WSe2 (tungsten diselenide) (P63/mmc), 2H polytype, in tension along [10-10], other stresses relaxed by r2SCAN+rVV10 → transverse strain along [-12-10] at 1% tensile strain -0.2 %, transverse strain along [-12-10] at 2.5% tensile strain -0.5 %, transverse strain along [-12-10] at 5% tensile strain -0.9 %, transverse strain along [-12-10] at 7.5% tensile strain -1.3 %, transverse strain along [-12-10] at 10% tensile strain -1.7 %, transverse strain along [-12-10] at 12.5% tensile strain -2.1 %
WC (P-6m2), WC-type structure, under a constant hydrostatic pressure of 8 GPa, in tension along [0001], other stresses relaxed, stress and strain counted from the hydrostatic state by r2SCAN (remark: past the first instability in r2SCAN) → strain perpendicular to both the pulling direction and [2-1-10] at 30% axial extension -4.7 %, strain perpendicular to both the pulling direction and [2-1-10] at 32.5% axial extension -5.1 %, strain perpendicular to both the pulling direction and [2-1-10] at 35% axial extension -5.6 %
Ti2N (dititanium nitride) (P42/mnm), anti-rutile-type structure, in tension along [001], other stresses relaxed by r2SCAN → transverse strain along [100] at 30% tensile strain -5.7 %, transverse strain along [100] at 32.5% tensile strain -6.2 %, transverse strain along [100] at 35% tensile strain -6.6 %
Ni3Si (trinickel silicide) (Pm-3m), L12 structure, in tension along [110], other stresses relaxed by r2SCAN (remark: past the first instability in r2SCAN) → strain perpendicular to both the pulling direction and [001] at 12.5% axial extension -0.6 %
ZrN (Fm-3m), under a constant hydrostatic pressure of 8 GPa, in tension along [111], other stresses relaxed, stress and strain counted from the hydrostatic state by r2SCAN → strain perpendicular to both the pulling direction and [1-10] at 15% axial extension -3.5 %, strain perpendicular to both the pulling direction and [1-10] at 17.5% axial extension -3.8 %, strain perpendicular to both the pulling direction and [1-10] at 20% axial extension -4.1 %
Ru (ruthenium) (P63/mmc), periodically ordered alloy containing 1 Mo_Ru per 16 Ru lattice sites, neutral Ru15Mo cell of symmetry P-6m2, in tension along [0001], other stresses relaxed by r2SCAN → strain perpendicular to both the pulling direction and [2-1-10] at 1% axial extension -0.2 %, strain perpendicular to both the pulling direction and [2-1-10] at 2.5% axial extension -0.5 %, strain perpendicular to both the pulling direction and [2-1-10] at 5% axial extension -1.0 %, strain perpendicular to both the pulling direction and [2-1-10] at 7.5% axial extension -1.4 %, strain perpendicular to both the pulling direction and [2-1-10] at 8.8% axial extension -1.5 %, strain perpendicular to both the pulling direction and [2-1-10] at 10% axial extension -1.7 %
ZrC (Fm-3m), in tension along [100], other stresses relaxed by r2SCAN → transverse strain along [010] at 1% tensile strain -0.2 %, transverse strain along [010] at 2.5% tensile strain -0.5 %, transverse strain along [010] at 5% tensile strain -0.9 %, transverse strain along [010] at 7.5% tensile strain -1.2 %
BeO (beryllium oxide) (P63mc), wurtzite structure, in tension along [0001], other stresses relaxed by r2SCAN → strain perpendicular to both the pulling direction and [2-1-10] at 11.2% axial extension -0.9 %, strain perpendicular to both the pulling direction and [2-1-10] at 12.5% axial extension -0.9 %